Computed values

At the RPBE//rev-vdW-DF2 level, MoBr$_{4}$(ads) → MoBr$_{3}$(ads) + Br(ads) on Mo(110) at a N precoverage of 8.0 nm⁻² (simulation cell of 1.12 nm² in the surface plane) (remark: the saddle has no imaginary mode on a rigid slab; the layer rearranges into a higher form than its reference, and a lower one may exist; the clean surface's value is doubtful) shows a coverage-induced shift of the transition-state energy from its clean-surface value, both relative to the gas phase of 3.58 eV. According to RPBE//rev-vdW-DF2, the reaction N2H4* → 2 NH2* on Ru(0001) precovered with 0.6 cymene per nm² (1.59 nm² cell, cymene: p-cymene) (remark: the clean surface's cell may differ in width) has a coverage-induced shift of the transition-state energy from its clean-surface value, both relative to the gas phase of 0.30 eV.